rev-vdW-DF2 run on Cu(111) (clean surface), ordered monolayer of the thiol C4H10S (R-SH → RS* + ½ H2, R = butyl), Γ = 3.64 molecules nm⁻², 1/cell (remark: this kind of calculation missed its lab check; without the metal adatoms that real thiolates bind) finished: monolayer thickness (from the uncoated surface's top atom to the molecules', not counting H) = 5.0 Å